First-principles data

At the r²SCAN with HSE06's shift level, amorphous Ge26Se45S18Te11 (remark: a learned potential made the glass; this method failed a lab check: Tauc gap, between like materials) shows a calculated Tauc gap of 1.60 eV.
At the DFT-r2SCAN level, amorphous germanium-selenium-sulfur (37 at.% Ge, 42 at.% Se and 21 at.% S) (remark: a learned potential made the glass) shows a low-frequency dielectric constant of 9.84.
According to r²SCAN with HSE06's shift, a-Zn-Ga-Al-O (cation ratio Zn:Ga:Al = 72:20:8) (remark: a learned potential made the glass) has a RI at 633 nm of 1.966.
According to r²SCAN with HSE06's shift, amorphous Al31Ta26Hf23La20 oxide (remark: a learned potential made the glass) has a calculated Tauc gap of 5.09 eV and a RI at 633 nm of 1.973.
According to a learned potential, a-Si26.4Y7Al5.4O40.3N20.8 has a mass per unit volume of 3.192 g/cm³, an atom density of 78.52 atoms/nm³ and an average cation coordination number of 4.472.
According to r²SCAN+rVV10, amorphous gallium-tellurium-selenium (14 at.% Ga, 67 at.% Te and 19 at.% Se) (remark: a learned potential made the glass) has a density (d) of 5.379 g/cm³, a tensile modulus of 19.8 GPa, a mean coordination number (MCN) of 2.55, a bond length averaged over all bonds of 2.672 angstrom and a ΔE_f of -0.0985 eV/atom.
According to r²SCAN with HSE06's shift, amorphous germanium-arsenic-selenium (42 at.% Ge, 28 at.% As and 30 at.% Se) (remark: a learned potential made the glass) has a RI at 1550 nm of 3.964.
According to r²SCAN+rVV10, a-B3C4N3 (mass density 3.587 g cm⁻³) (remark: a learned potential made the glass) has a tensile modulus of 836 GPa, a mean coordination number (MCN) of 3.92, a bond length averaged over all bonds of 1.516 angstrom, a ΔE_f of 0.00786 eV/atom and a pressure P of 48 GPa.
At the r²SCAN with HSE06's shift level, a-La-Ti-Ta-O (cation ratio La:Ti:Ta = 40:32:28) (remark: a learned potential made the glass) shows a calculated Tauc gap of 4.49 eV and a RI at 633 nm of 2.126.
At the r²SCAN+rVV10 level, amorphous Si83Al17 oxynitride with 61% N (remark: a learned potential made the glass) shows a density (d) of 2.844 g/cm³, a tensile modulus of 179 GPa, an average cation coordination number of 4.00, a bond length averaged over all bonds of 1.729 angstrom and a ΔE_f of -1.75 eV/atom.
According to DFT-HSE06, amorphous gallium-arsenic-tellurium (13 at.% Ga, 45 at.% As and 42 at.% Te) (remark: a learned potential made the glass) has a calculated band gap E_g excluding band-tail states of 1.49 eV.
At the DFT-r2SCAN level, amorphous Al82La10Y8 oxynitride with 32% N (remark: a learned potential made the glass) shows a low-frequency dielectric constant of 12.0.
At the DFT-r2SCAN level, a-Al-Y-Si-O (cation ratio Al:Y:Si = 58:29:13) (remark: a learned potential made the glass) shows a low-frequency dielectric constant of 9.77.
At the r²SCAN with HSE06's shift level, a-Ti-Nb-Si-Al-O (cation ratio Ti:Nb:Si:Al = 38:29:17:16) (remark: a learned potential made the glass) shows a calculated Tauc gap of 4.17 eV and a RI at 633 nm of 2.060.
At the DFT-HSE06 level, amorphous Si90La10 oxide (remark: a learned potential made the glass) shows a calculated band gap including tail states of 5.94 eV.
According to r²SCAN with HSE06's shift, amorphous germanium-arsenic-selenium (40 at.% Ge, 21 at.% As and 39 at.% Se) (remark: a learned potential made the glass) has a RI at 1550 nm of 3.692.
At the r²SCAN+rVV10 level, amorphous germanium-antimony-tellurium (31 at.% Ge, 33 at.% Sb and 36 at.% Te) (remark: a learned potential made the glass) shows a density (d) of 5.754 g/cm³, a tensile modulus of 30.9 GPa, a mean coordination number (MCN) of 3.04, a bond length averaged over all bonds of 2.744 angstrom and a ΔE_f of 0.0840 eV/atom.
According to DFT-r2SCAN, amorphous H44Si31C25 at 2.086 g/cm³ (remark: a learned potential made the glass) has a low-frequency dielectric constant of 6.79.
At the r²SCAN with HSE06's shift level, amorphous germanium-arsenic-antimony-sulfur (10 at.% Ge, 11 at.% As, 17 at.% Sb and 62 at.% S) (remark: a learned potential made the glass) shows a RI at 1550 nm of 2.415.
According to r²SCAN+rVV10, a-Si0.637N0.363:H (9 at.% H, mass density 2.416 g cm⁻³) (remark: a learned potential made the glass) has a tensile modulus of 143 GPa, a mean coordination number (MCN) of 3.60, a bond length averaged over all bonds of 1.997 angstrom, a ΔE_f of -0.470 eV/atom and a pressure P of -2.7 GPa.
According to r²SCAN+rVV10, a-Al-Zr-Si-Hf-O (cation ratio Al:Zr:Si:Hf = 55:24:16:5) (remark: a learned potential made the glass) has a density (d) of 4.019 g/cm³, a tensile modulus of 127 GPa, an average cation coordination number of 5.01, a bond length averaged over all bonds of 1.900 angstrom and a ΔE_f of -3.30 eV/atom.
At the DFT-r2SCAN level, a-Si-Zr-B-O (cation ratio Si:Zr:B = 58:23:19) (remark: a learned potential made the glass) shows a low-frequency dielectric constant of 6.18.
According to r²SCAN with HSE06's shift, amorphous germanium-antimony-tellurium-selenium (22 at.% Ge, 22 at.% Sb, 32 at.% Te and 24 at.% Se) (remark: a learned potential made the glass; this method failed a lab check: Tauc gap, between like materials) has a calculated Tauc gap of 0.857 eV.
At the r²SCAN+rVV10 level, amorphous germanium-arsenic-tellurium-selenium (18 at.% Ge, 23 at.% As, 7 at.% Te and 52 at.% Se) (remark: a learned potential made the glass) shows a density (d) of 4.415 g/cm³, a tensile modulus of 16.4 GPa, a mean coordination number (MCN) of 2.60, a bond length averaged over all bonds of 2.436 angstrom and a ΔE_f of -0.0861 eV/atom.
At the DFT-r2SCAN level, a-Ta-Mg-Hf-O (cation ratio Ta:Mg:Hf = 51:25:24) (remark: a learned potential made the glass) shows a low-frequency dielectric constant of 18.3.
At the r²SCAN with HSE06's shift level, amorphous germanium-tellurium-selenium (34 at.% Ge, 24 at.% Te and 42 at.% Se) (remark: a learned potential made the glass; this method failed a lab check: Tauc gap, between like materials) shows a calculated Tauc gap of 0.928 eV.
According to DFT-r2SCAN, amorphous Si84Ba6Al5B5 oxynitride with 80% N (remark: a learned potential made the glass) has a low-frequency dielectric constant of 8.38.
According to r²SCAN with HSE06's shift, amorphous germanium-antimony-tellurium-sulfur (8 at.% Ge, 25 at.% Sb, 40 at.% Te and 27 at.% S) (remark: a learned potential made the glass) has a RI at 1550 nm of 3.714.
According to r²SCAN+rVV10, amorphous Si68Sr32 oxynitride with 26% N (remark: a learned potential made the glass) has a density (d) of 3.327 g/cm³, a tensile modulus of 85.9 GPa, an average cation coordination number of 4.91, a bond length averaged over all bonds of 2.099 angstrom and a ΔE_f of -2.60 eV/atom.
At the DFT-r2SCAN level, a-Zr-Al-O (cation ratio Zr:Al = 63:37) (remark: a learned potential made the glass) shows a low-frequency dielectric constant of 18.3.
At the r²SCAN with HSE06's shift level, a-Si28.4B8.3Mg5O26.2N32 (remark: a learned potential made the glass) shows a calculated Tauc gap of 4.98 eV and a RI at 633 nm of 1.778.
According to DFT-r2SCAN, amorphous germanium-tellurium-selenium (33 at.% Ge, 34 at.% Te and 33 at.% Se) (remark: a learned potential made the glass) has a low-frequency dielectric constant of 16.0.